Computed values

We ran r2SCAN+rVV10 on the etch step (*N)2(*NH)SiF + HCl(g) → (*N)2SiClF···*NH2 (HCl adding across the Si-N back bond (to *NH)) on NH2/NH-terminated β-Si3N4(0001) (6.0 and 6.0 nm⁻², respectively) (cell area 1.50 nm²) (remark: a proton is already shared or passed in the adsorbed state) and found that its zero-point correction to the adsorption energy before reaction is 0.15 eV.